{"compound": "Cr2O4Zn", "space_group": "#227", "system": "neutral vacant Zn site, 28-atom supercell", "method": "PBE0", "remark": "not the ground state", "theoretical widest gap near the Fermi level [eV]": 2.961, "net spin moment of the cell [μB]": 22, "largest spin moment on one atom [μB]": 2.799}
{"compound": "C3Si2Ti", "space_group": "#186", "method": "HSE06", "theoretical widest gap near the Fermi level [eV]": 1.901, "theoretical gap between filled and empty levels [eV]": 1.901}
{"compound": "Ga5AlAs6", "space_group": "Pm", "method": "vdW-DF-cx", "theoretical widest gap near the Fermi level [eV]": 0.602, "theoretical gap between filled and empty levels [eV]": 0.602}
{"compound": "CaO2Sr", "space_group": "#166", "system": "As replacing O, 1 in every 14 substituted", "method": "PBE+D3(BJ)", "theoretical widest gap near the Fermi level [eV]": 1.830, "theoretical gap between filled and empty levels [eV]": 0.000}
{"compound": "Cd2Ta2O7", "space_group": "Fd-3m", "system": "Bi substituting for Cd, 1 in 8", "method": "SCAN", "theoretical widest gap near the Fermi level [eV]": 2.449, "theoretical gap between filled and empty levels [eV]": 0.000, "lab value": "undoped Cd2Ta2O7 (Fd-3m): band gap 3.35 eV"}
{"compound": "Cd2PCl", "space_group": "R3m", "method": "PBE0", "theoretical widest gap near the Fermi level [eV]": 0.917, "theoretical gap between filled and empty levels [eV]": 0.917}
{"compound": "MgO2Zn", "space_group": "#46", "system": "neutral vacant O site (next to 1 Mg and 3 Zn), 32-atom supercell", "method": "PBE0@PBE", "theoretical widest gap near the Fermi level [eV]": 3.105, "theoretical gap between filled and empty levels [eV]": 3.105, "lab value": "Mg0.5Zn0.5O (alloy): band gap 4.5 eV (film)"}
{"compound": "Pb3ZrTi2O9", "space_group": "Pm", "system": "Fe substituting for Ti (6-fold site), 1 in 4", "method": "PBEsol", "theoretical widest gap near the Fermi level [eV]": 0.957}
{"compound": "Al4O8Si", "space_group": "#12", "method": "HSE06@PBE", "theoretical widest gap near the Fermi level [eV]": 6.382, "theoretical gap between filled and empty levels [eV]": 6.382, "lab value": "Al4O8Si (mullite, Pbam): band gap 7.7 eV (single crystal, 2:1-mullite)"}
{"compound": "HgZnSeTe", "space_group": "R3m", "system": "In substituting for Zn, 1 in 7", "method": "HSE06", "remark": "doubtful", "theoretical widest gap near the Fermi level [eV]": 0.499, "net spin moment of the cell [μB]": 1}
{"compound": "AlO4Ta", "space_group": "#65", "system": "Ti replacing Ta, 1 in every 4 substituted", "method": "vdW-DF-cx", "theoretical widest gap near the Fermi level [eV]": 1.760, "theoretical gap between filled and empty levels [eV]": 0.000}
{"compound": "Cd3ZnS4", "space_group": "P3m1", "system": "neutral Cd vacancy (site 2 of 3), under -2.4% of biaxial strain in the (0001) plane (on the ordered crystal's own axes), 32-atom cell", "method": "RPBE", "theoretical widest gap near the Fermi level [eV]": 1.731, "theoretical gap between filled and empty levels [eV]": 0.000}